Simulation summary

formula & symmetry & system & method & remark & result \\
\hline
L12 La3In & Pm-3m & - & PBEsol & - & average DOS within approximately ±0.2 eV of the Fermi level 1.464 states/eV per atom; Fermi-surface average of vF 2.859 10⁵ m/s \\
Li2LaCd & Fm-3m & - & PBE & - & average DOS within approximately ±0.2 eV of the Fermi level 1.169 states/eV per atom; Fermi-surface average of vF 2.594 10⁵ m/s; modulus of rigidity (Hill average) 8.64 GPa; E_Hill 23.79 GPa; second-order elastic constant C11 44.54 GPa; second-order elastic constant C12 25.79 GPa \\
tetragonal PbPtSeTe & P4/mmm, #123 & - & r2SCAN & - & average DOS within approximately ±0.2 eV of the Fermi level 0.416 states/eV per atom \\
orthorhombic AuCoSn8 & C222, #21 & - & PBEsol & doubtful & average DOS within approximately ±0.2 eV of the Fermi level 0.383 states/eV per atom \\
rhombohedral AlPt & R-3m, #166 & - & LDA & - & average DOS within approximately ±0.2 eV of the Fermi level 0.258 states/eV per atom; Fermi-surface average of vF 9.911 10⁵ m/s \\
rhombohedral AlCu2Ni & R-3m, #166 & +2.25% strain along [0001], no Poisson relaxation & vdW-DF-cx & - & average DOS within approximately ±0.2 eV of the Fermi level 0.619 states/eV per atom; Fermi-surface average of vF 4.421 10⁵ m/s; strain energy 4.996 meV per atom; uniaxial normal stress (compression negative) 5.612 GPa \\
orthorhombic Hf2N4NbTi & Cmmm, #65 & - & PBE & - & average DOS within approximately ±0.2 eV of the Fermi level 0.405 states/eV per atom \\
rhombohedral HfN4Ta3 & R-3m, #166 & - & PBE & - & average DOS within approximately ±0.2 eV of the Fermi level 0.360 states/eV per atom \\
tetragonal Bi2P2Zn4Zr & P4/mmm, #123 & - & PBE & - & average DOS within approximately ±0.2 eV of the Fermi level 0.279 states/eV per atom \\
tetragonal bismuth orthovanadate (BiVO4) & I-4m2, #119 & under 5 GPa pressure & PBE & - & average DOS within approximately ±0.2 eV of the Fermi level 0.078 states/eV per atom \\
orthorhombic BN2Sb & Pmma, #51 & - & rVV10 & - & average DOS within approximately ±0.2 eV of the Fermi level 0.473 states/eV per atom \\
trigonal InS3Zr2 & P-3m1, #164 & under 0.5 GPa pressure & PBE+rVV10L & - & average DOS within approximately ±0.2 eV of the Fermi level 0.470 states/eV per atom \\
rhombohedral Br3Li2 & R-3c, #167 & under 6 GPa pressure & PBEsol & - & average DOS within approximately ±0.2 eV of the Fermi level 0.880 states/eV per atom \\
hexagonal CrPTi & P-62m, #189 & - & PBE & - & average DOS within approximately ±0.2 eV of the Fermi level 0.554 states/eV per atom \\
tetragonal NiSi2Ti & P4/mmm, #123 & - & PBEsol & - & average DOS within approximately ±0.2 eV of the Fermi level 0.473 states/eV per atom; Fermi-surface average of vF 4.334 10⁵ m/s \\
trigonal Hf2MoN4Zr & P3m1, #156 & - & r2SCAN+rVV10 & - & average DOS within approximately ±0.2 eV of the Fermi level 0.371 states/eV per atom \\
rhombohedral NbReS2Se2 & R3m, #160 & biaxial ε∥ = +2%, (0001) plane & LDA (VWN) & doubtful: the average over energy may be far from the value at the Fermi level itself, and can even change the other way & average DOS within approximately ±0.2 eV of the Fermi level 0.656 states/eV per atom \\
La2Sb & I4/mmm & - & r2SCAN & - & average DOS within approximately ±0.2 eV of the Fermi level 1.217 states/eV per atom; modulus of rigidity (Hill average) 32.25 GPa; E_Hill 80.75 GPa; second-order elastic constant C11 87.96 GPa; second-order elastic constant C12 33.10 GPa; second-order elastic constant C13 34.45 GPa \\
orthorhombic iron tetraboride & - & - & PBEsol & - & average DOS within approximately ±0.2 eV of the Fermi level 0.330 states/eV per atom \\
Sb2S2Te & I4/mmm & - & PBEsol & doubtful & average DOS within approximately ±0.2 eV of the Fermi level 0.135 states/eV per atom \\
NbSn2S6 & P-3m1 & at 3 GPa & LDA+SOC & - & average DOS within approximately ±0.2 eV of the Fermi level 0.259 states/eV per atom \\
orthorhombic Co3Fe2Ni & Pmm2, #25 & - & PBE & - & average DOS within approximately ±0.2 eV of the Fermi level 1.028 states/eV per atom; degree of spin polarisation around EF -64.03 %; highest spin magnetic moment among all atomic sites 2.532 Bohr magnetons \\
rhombohedral HfO6PbTi2 & R32, #155 & - & AM05 & - & average DOS within approximately ±0.2 eV of the Fermi level 0.502 states/eV per atom; degree of spin polarisation around EF 31.59 %; highest spin magnetic moment among all atomic sites 0.551 Bohr magnetons \\
orthorhombic InNbV2 & Ama2, #40 & biaxial ε∥ = -1.5%, (001) plane & revTPSS & - & average DOS within approximately ±0.2 eV of the Fermi level 1.150 states/eV per atom \\
cubic FeMnNi6 & Fm-3m, #225 & - & PBEsol & - & average DOS within approximately ±0.2 eV of the Fermi level 0.788 states/eV per atom; degree of spin polarisation around EF -33.58 %; highest spin magnetic moment among all atomic sites 3.165 Bohr magnetons \\
rhombohedral C2Ge2Si3Zr & R3m, #160 & under 5 GPa pressure & GFN1-xTB (tight binding) & - & average DOS within approximately ±0.2 eV of the Fermi level 0.562 states/eV per atom \\
fcc copper & - & (001) in-plane biaxial strain of +1.6%, no out-of-plane cell relaxation & LDA & - & average DOS within approximately ±0.2 eV of the Fermi level 0.291 states/eV per atom; Fermi-surface average of vF 11.20 10⁵ m/s; strain energy 6.654 meV per atom; average in-plane stress (tensile positive) 5.544 GPa \\
orthorhombic CuFeSi2 & Pmn2_1, #31 & under 6 GPa pressure & PBE & - & average DOS within approximately ±0.2 eV of the Fermi level 0.563 states/eV per atom \\
orthorhombic NbO4W & Cmmm, #65 & ε_[100] = -0.8%, uniaxial & r2SCAN & doubtful: the average over energy may be far from the value at the Fermi level itself, and can even change the other way & average DOS within approximately ±0.2 eV of the Fermi level 0.479 states/eV per atom \\
orthorhombic GeSi2Sn3 & Imm2, #44 & - & PBE & doubtful & average DOS within approximately ±0.2 eV of the Fermi level 0.064 states/eV per atom \\
NbTaV2Si4 & Pmmm & - & WC & - & average DOS within approximately ±0.2 eV of the Fermi level 0.593 states/eV per atom \\
B2 RuAl & Pm-3m & - & PBE & - & average DOS within approximately ±0.2 eV of the Fermi level 0.805 states/eV per atom; Fermi-surface average of vF 5.485 10⁵ m/s \\